First-principles data

WReS₄ (tungsten rhenium sulfide) [P-1, no. 2], two-dimensional crystal, 1L / DFT (r2SCAN) / ionisation energy 5.92 eV
antiperovskite GeOSr₃ (100) surface [Pnma, no. 62], film 10.6 angstroms in thickness / DFT (r2SCAN) / ionisation energy 1.91 eV
Pb2SnS2Se [P-3m1], (11-20) surface, 8.4 Å film / DFT (LDA) / ionisation energy 4.69 eV
N2S3Cl2 [P21], sheet, 3 layers / vdW-DF-cx (remark: doubtful) / ionisation energy 5.88 eV
AlAsIn₂Sb₂ (100) surface [I-4m2, no. 119], film 4.4 angstroms in thickness / DFT (PBEsol) / ionisation energy 4.90 eV
Cs₂LiCrBr₆ (cesium lithium chromium bromide) [P-3m1, no. 164], (11-20) surface plane, film 11.2 angstroms in thickness / hybrid DFT (HSE06) / ionisation energy 6.82 eV
alpha-B (10-11) surface [R-3m, no. 166], film 4.0 angstroms in thickness / SOGGA / ionisation energy 5.19 eV
AsCoO₆Sr (11-20) surface [P312, no. 149], film 7.3 angstroms in thickness / GAM / ionisation energy 6.46 eV
Sr₃As₂ (strontium arsenide) [Immm, no. 71], (010) surface plane, film 8.9 angstroms in thickness / hybrid DFT (HSE06) / ionisation energy 3.39 eV
La2NSeF [C2/m], (110) surface, 11.4 Å film / hybrid DFT (HSE06) / ionisation energy 5.09 eV
F₆GeTl₂ (110) surface [Fm-3m, no. 225], film 12.0 angstroms in thickness / WC / ionisation energy 7.77 eV
YBO2Se [Cmc21], (100) surface, 8.4 Å film / DFT (r2SCAN) / ionisation energy 5.21 eV
CaHSbZn (11-20) surface [R3m, no. 160], film 8.6 angstroms in thickness / DFT (PBEsol) / ionisation energy 4.25 eV
HgI₂ (mercury iodide), Cd on the Hg site (Cd_Hg) in a sheet, 1 out of 8 / HSEsol / ionisation energy 7.03 eV
powellite (CaMoO₄), (001) surface plane, film 11.3 angstroms in thickness / DFT (LDA) / ionisation energy 7.66 eV
Na₂Li₂PbSb₂ (sodium lithium lead antimonide), (10-11)-oriented film, film thickness ~8 Å, plane indexed on the ordered lattice, In replacing the outermost Li atoms / DFT (r2SCAN) / ionisation energy 4.34 eV
Sr₂TiPtO₆ (strontium titanium platinum oxide) [I4/m, no. 87], (100) surface plane, film 8.2 angstroms in thickness / hybrid DFT (HSE06) / ionisation energy 6.35 eV
SrGaAlSe₄ (strontium gallium aluminum selenide) [P4/nbm, no. 125], (100) surface plane, film 15.3 angstroms in thickness / r²SCAN+D3(BJ)-ATM / ionisation energy 6.34 eV
BeCdSSe [P3m1], (11-20) surface, 5.7 Å film / PBEsol+D3(BJ) / ionisation energy 5.77 eV
ClCrO [Pmmn, no. 59], two-dimensional crystal, 2-layer / hybrid DFT (HSE06) / ionisation energy 7.64 eV
O₄SbSc (001) surface [P2₁/c, no. 14], film 7.9 angstroms in thickness / hybrid DFT (HSE06) / ionisation energy 7.83 eV
Cs5CuSb2 [R-3m], (11-20) surface, 9.5 Å film / MVS / ionisation energy 2.01 eV
InSbS3 [C2/m], sheet, 1 layer / DFT (LDA) / ionisation energy 5.90 eV
CsGaSe₂ (cesium gallium selenide) [C2/c, no. 15], (001) surface plane, film 11.3 angstroms in thickness / HISS / ionisation energy 5.98 eV